compound; symmetry; case; method; remark; result
Zr3PtCu2Al3; P-62m; (10-10) facet, 11.4-Å-thick slab; HSE12s; doubtful: it includes the strain energy of another functional's geometry; surface energy 2.16 J/m2
Sr2Ca2In2N; I4_1/amd; (110) facet, 9.1-Å-thick slab; vdW-DF2; doubtful: it includes the strain energy of another functional's geometry; surface energy 0.65 J/m2
SnTiO3; P2_1/m; -; r2SCAN+rVV10; doubtful; electron effective mass 3.04 m_e
SrV2O6; C2/m; -; r2SCAN+D3(BJ); -; hole mass (harmonic mean over directions) 1.599 m_e
VRh3; P6_3/mmc; (0001) facet, 10.7-Å-thick slab; PBEsol; -; density of states within about 0.2 eV of the Fermi level 1.097 states/eV per atom
In3AlN3P; P3m1; Pb substitutional on In (PbIn) (next to 4 N), 1 of 12 replaced; PBEsol; -; density of states within about 0.4 eV of the Fermi level 0.151 states/eV per atom
YCo2Si2; I4/mmm; (100) facet, 5.7-Å-thick slab; PBEsol; doubtful; density of states within about 0.2 eV of the Fermi level 0.836 states/eV per atom
CuGeO3; -; neutral vacant Cu site (VCu) in a sheet, 30-atom host supercell, chemical potentials taken from the elemental phases; r2SCAN; not the ground state; formation energy 3.21 eV
Pt5TlAs; P4/mmm; neutral vacant Pt site (VPt) (12-fold site), periodic cell with 28 atoms; MGGAC; -; density of states within about 0.4 eV of the Fermi level 0.238 states/eV per atom
CoTeBr; C2/m; -; r2SCAN+rVV10; -; calculated band gap 0.79 eV
Pb4Sn4Se2SbTe5; R3m; pair arrangement: intermediate; r2SCAN; -; "lattice constant a 8.877 Å; lattice constant c 45.05 Å; shortest distance between the two Sb atoms 6.303 Å"
ordered CdS0.5Se0.5; Pmm2; neutral vacant Cd site (VCd) (next to 4 Se), periodic cell with 24 atoms; PBEsol; -; "mean outward shift of the defect site's first shell of neighbours -0.253 Å; largest shift of a host atom 0.318 Å"
Cs2TlH3F6; C2/m; -; SevenNet-0 (machine-learned potential); -; volume 23.0 Å³/atom
PtNi2CuAl4; P4mm; (110) facet, 8.2-Å-thick slab; PBEsol; -; density of states within about 0.2 eV of the Fermi level 0.453 states/eV per atom
ScZrRu2; Fm-3m; -; PBEsol; -; formation energy -0.63 eV/atom
YPd9In2; P4/mmm; neutral Y on the In site (YIn), periodic cell with 24 atoms; r2SCAN; -; "mean outward shift of the defect site's first shell of neighbours 0.033 Å; largest shift of a host atom 0.084 Å"
Y6ScAlN8; P2/m; neutral N vacancy (site 1 of 4), 32-atom cell; SOGGA; -; "calculated widest gap near the Fermi level 0.250 eV; calculated gap between filled and empty levels 0.000 eV"
CaYAgS3; C2/m; Te substitutional on S (TeS) (next to 4 Ag and 2 Y), 1 of 18 replaced; HSE06; -; "calculated widest gap near the Fermi level 1.276 eV; calculated gap between filled and empty levels 1.276 eV"
TiCoPdGa; F-43m; In substitutional on Ga (InGa), 1 of 8 replaced; PBEsol+DMFT; -; "largest lasting moment of a d shell in the paramagnet 0.691 μB; largest instantaneous moment of a d shell 1.584 μB"
NbMoN; P3m1; -; MACE-MPA-0 (machine-learned potential); -; "elastic constant C44 14.78 GPa; Poisson's ratio (Hill average) 0.441; longitudinal speed of sound in a polycrystal 5.806 km/s; transverse speed of sound in a polycrystal 1.891 km/s; elastic Debye temperature 274.8 K"
BaSnCuSe3; P2_1/m; (001) facet, 8.6-Å-thick slab; PBEsol; -; density of states within about 0.2 eV of the Fermi level 0.584 states/eV per atom
TiNbPdZn; P4mm; (110) facet, 5.9-Å-thick slab; PBEsol; -; work function 4.10 eV
Ti3Sn; Pm-3m; Ta substitutional on Sn (TaSn), 1 of 8 replaced; PBEsol; -; substitution energy 1.21 eV
Ba3Hg2P4; C2/m; -; PET-OMAD-S (machine-learned potential); -; "shear modulus (Hill average) 26.06 GPa; Young's modulus (Hill average) 65.86 GPa; highest zone-centre vibration of the computed cell 408.4 cm⁻¹; Poisson's ratio (Hill average) 0.264; longitudinal speed of sound in a polycrystal 3.539 km/s; transverse speed of sound in a polycrystal 2.005 km/s"